formula & symmetry & system & functional & remark & result \\
\hline
HfSiO₄ & I4₁/amd, no. 141 & Nb substituting for Hf (Nb_{Hf}), 25% Nb-doped & mBJ & - & net spin magnetic moment per cell 1 μ_B; largest local spin magnetic moment μ_spin 0.928 μ_B \\
InAlN2 & Cm & Si substituting for N (next to 3 Al and 1 In), under +1% of biaxial strain in the (10-10) plane (on the ordered crystal's own axes), 1 in 16 & r²SCAN & - & net spin magnetic moment per cell 1 μ_B; largest local spin magnetic moment μ_spin 0.180 μ_B \\
Li₂TaNbO₆ (lithium tantalum niobium oxide) & R3, no. 146 & neutral vacancy on the Li sublattice (V_{Li}) (site 1 of 2), 40-atom simulation cell & AM05 & - & net spin magnetic moment per cell 0.999 μ_B; largest local spin magnetic moment μ_spin 0.069 μ_B \\
Rb₄Pd₃Ni₃S₈ (rubidium palladium nickel sulfide) & C2, no. 5 & Cr substituting for Ni (Cr_{Ni}) (site 3 of 3), 1 of 6 replaced & r2SCAN+rVV10 & - & net spin magnetic moment per cell 4 μ_B; largest local spin magnetic moment μ_spin 3.219 μ_B \\
Li4GeS3O & Cmc21 & Ga substituting for Ge, 1 in 4 & GGA-PBE & doubtful & net spin magnetic moment per cell 0.136 μ_B; largest local spin magnetic moment μ_spin 0.016 μ_B \\
CdMg₃F₈ (cadmium magnesium fluoride) & C2/m, no. 12 & O substituting for F (O_{F}) (site 3 of 3), 6.25% O-doped & r²SCAN & - & net spin magnetic moment per cell 1 μ_B \\
Cd₂ZnS₃ (cadmium zinc sulfide) & Imm2, no. 44 & neutral vacancy on the Cd sublattice (V_{Cd}), 30-atom simulation cell & r2SCAN+D4 & doubtful: the moment doesn't fit the electron count, so bands are partly filled on this k-mesh & net spin magnetic moment per cell 1.735 μ_B; largest local spin magnetic moment μ_spin 0.225 μ_B \\
Mg₂ZnO₃ (magnesium zinc oxide) & Immm, no. 71 & neutral vacancy on the Zn sublattice (V_{Zn}), 30-atom simulation cell & PW91 & - & net spin magnetic moment per cell 1.999 μ_B; largest local spin magnetic moment μ_spin 0.205 μ_B \\